crystal	space group	method	result
caesium perrhenate	Pnma, No. 62	r²SCAN	elastic stiffness C11 20.8 GPa; elastic stiffness C12 15.5 GPa; elastic stiffness C13 7.3 GPa; elastic stiffness C22 31.4 GPa; elastic stiffness C23 12.7 GPa; elastic stiffness C33 31.1 GPa
Ga₂SnS₄	Cccm, No. 66	r²SCAN	V/N 22.9 Å³/atom
Sc3Pd3Al2	P63/mcm	r²SCAN	(ρλ)_max (worst transport axis) 21.9 ×10⁻¹⁶ Ω m²
Rh₃Be₅	Cmmm, No. 65	r²SCAN	minimum Rh–Be interatomic distance 2.27 Å; Be–Be nearest-neighbor distance 2.32 Å
LaHfCo	P4/nmm	r²SCAN	400–700 nm absorption cross section per volume of a sphere in water in the small-particle limit 12 μm²/μm³; 700–1350 nm absorption cross section per volume of a sphere in water in the small-particle limit 5.3 μm²/μm³
FeGaGe	Fddd, No. 70	r²SCAN	number of electrons in occupied 3d states per Fe atom 6.9; centroid of the occupied Fe 3d PDOS (EF = 0) -2.51 eV; number of electrons in occupied 4s states per Ga atom 1.2; centroid of the occupied Ga 4s PDOS (EF = 0) -6.34 eV; number of electrons in occupied 4p states per Ga atom 2.1; centroid of the occupied Ga 4p PDOS (EF = 0) -4.37 eV
MoPd₂Pt	I4/mmm, No. 139	r²SCAN	real permittivity ε′ at 633 nm 4.3; imaginary relative permittivity (2nk) at 633 nm 46
PbFCl-type calcium hydride chloride	-	r²SCAN	number of electrons in occupied 1s states per H atom 1.7; band center ε_1s − E_VBM of occupied H states -0.97 eV; number of electrons in occupied 3p states per Cl atom 5.8; band center ε_3p − E_VBM of occupied Cl states -2.66 eV
Hf₂IrGe	P2₁/m, No. 11	r²SCAN	unscreened Drude plasma energy 3.96 eV; lowest principal unscreened plasma frequency 3.33 eV; lowest-energy plasmon 17.97 eV; absorptance averaged over the solar spectrum in the opaque limit 47 %; daylight transmission at 10 nm thickness 27 %; spectral width of the indefinite-permittivity range 0.00 eV
NaCaScF₆	P4₂nm, No. 102	r²SCAN	energy above the convex hull 25 meV/atom; E_coh 5.35 eV/atom; D_calc 2.84 g cm⁻³
Y₅Cu₂Te	I4/mcm, No. 140	r²SCAN	(ρλ)_max (worst transport axis) 64.5 ×10⁻¹⁶ Ω m²
double perovskite Sr₂ErMoO₆	-	r2SCAN+U	elastic stiffness C46 -3.6 GPa
KHg₆	Pnma, No. 62	r²SCAN	Hg-5d N(EF) per eV per Hg atom 0.004
Zr₂Co	I4/mcm, No. 140	r²SCAN	absolute value of eQV_zz/h at the cobalt nucleus 23.3 MHz; highest-frequency Co NQR line 4.99 MHz
Sr2Pd6Ge	P-3m1	r²SCAN	minimum Pd–Ge interatomic distance 2.49 Å; minimum Sr–Pd interatomic distance 3.01 Å
Y₃NbAl₈	R3m, No. 160	r²SCAN	number of electrons in occupied 4d states per Y atom 2.3; centroid of the occupied Y 4d PDOS (EF = 0) -2.00 eV; number of electrons in occupied 4d states per Nb atom 4.3; centroid of the occupied Nb 4d PDOS (EF = 0) -1.53 eV; number of electrons in occupied 3p states per Al atom 2.2; centroid of the occupied Al 3p PDOS (EF = 0) -3.40 eV
C28H16Cu2F8N2O10	P-1	r2SCAN+rVV10	effective mass of holes within the layers 17 m_0; valence-band density-of-states effective mass 8.8 m_0; VB effective density of states at 300 K 6.6e+20 per cm³; energy separation to the next valence band of the same spin 0.05 eV; energy separation between the spin-up and spin-down valence-band maxima 0.26 eV
Mg₈InGa₂	P1̄, No. 2	r²SCAN	spectral width of the indefinite-permittivity range 0.00 eV; mean interband ε″ (800–2500 nm) 77
Zr₂V₃Ge₄	Pnma, No. 62	r²SCAN	average Zr Bader charge 1.42 e; average V Bader charge 0.84 e; average Ge Bader charge -1.34 e
KSrPTe4	P21/m	r2SCAN+rVV10	number of electrons in occupied 5p states per Te atom 4.6; band center ε_5p − E_VBM of occupied Te states -1.76 eV
LaTaN₂	R3̄m, No. 166	r²SCAN	real permittivity ε′ at 633 nm -12; imaginary relative permittivity (2nk) at 633 nm 9.0
CsRbTiF6	P312	r2SCAN shifted to the HSE06 gap	refractive index at 589 nm (E ⊥ c) 1.44; index of refraction along c at a wavelength of 589 nm 1.43
K₂Cu₂PaS₄	C2/m, No. 12	r²SCAN	total magnetic moment per atom 0.00 μB per atom
Sb₂(PO₄)₃	R3̄, No. 148	r2SCAN shifted to the HSE06 gap	calculated absorption onset energy minus bandgap 1.89 eV; direct optical absorption onset E_onset at 10 μm⁻¹ 3.13 eV; α_dir(589 nm) 0.00 per μm; maximum theoretical PV efficiency for a 0.5-micrometer-thick absorber (direct absorption only) 0.7 %